{"compound": "interstitial N at the Σ5 (310)[001] symmetric tilt grain boundary in L12 Al₃Sc", "system": "most energetically favourable site, 1 impurity atom per 1.06 nm²", "method": "r2SCAN meta-GGA", "distance between the nitrogen solute and its closest aluminum neighbor [Å]": 1.92, "distance between the nitrogen solute and its closest scandium neighbor [Å]": 2.27, "Voronoi volume V_V of solute N [Å3]": 10.3}
{"compound": "interstitial N at the metastable form of the coincidence interface of Al-terminated θ-CuAl2(001) with Ta-terminated WC-type TaN(0001)", "system": "most stable site, one solute atom per 1.08 nm², matched at 3:15 surface cells, rotated by 15°, TaN strained by 0.1% and -3.7%", "method": "r2SCAN meta-GGA", "remark": "an idealized interface, with no sites tried inside the TaN; the clean interface may be only metastable", "distance between the nitrogen solute and its closest aluminum neighbor [Å]": 1.88, "Bader charge of the N solute [e]": -2.55, "Voronoi volume V_V of solute N [Å3]": 10.8}